formula & space group & system & method & result \\
\hline
Ba2Mg6Si2Ge & Imm2 & - & r²SCAN & average DOS within approximately ±0.4 eV of the Fermi level 0.359 states/eV per atom; ΔE relative to the Amm2 configuration 0.041 meV per atom \\
LaY$_2$ScP$_4$ & P2/m & - & SG4 & average DOS within approximately ±0.4 eV of the Fermi level 0.148 states/eV per atom \\
VTe$_5$ & Cmcm & - & r²SCAN+rVV10 & average DOS within approximately ±0.4 eV of the Fermi level 0.266 states/eV per atom; spin polarisation in the vicinity of the Fermi level 47.09 %; Voigt–Reuss–Hill shear modulus 10.72 GPa; Young's modulus (Voigt–Reuss–Hill average) 28.20 GPa; max. atomic spin moment m$_s$ 1.608 μB; VRH Poisson's ratio 0.316 \\
SnMo$_2$S$_8$ & P$\bar{3}$m1 & - & r²SCAN+D3(BJ) & average DOS within approximately ±0.4 eV of the Fermi level 0.381 states/eV per atom \\
NbMoCo & Cm & Cm-ordered & HSE06 & average DOS within approximately ±0.4 eV of the Fermi level 0.662 states/eV per atom \\
MnAg$_3$Se$_4$ & I$\bar{4}$2m & NSP calculation & r²SCAN & average DOS within approximately ±0.4 eV of the Fermi level 0.609 states/eV per atom \\
TiNiAl4 & F222 & - & HSE06 & average DOS within approximately ±0.4 eV of the Fermi level 0.496 states/eV per atom \\
FeCoRuGe & P3m1 & P3m1 configuration, 67% heteroatomic pairs & HSE06 & average DOS within approximately ±0.4 eV of the Fermi level 0.180 states/eV per atom; spin polarisation in the vicinity of the Fermi level 77.28 %; max. atomic spin moment m$_s$ 3.394 μB \\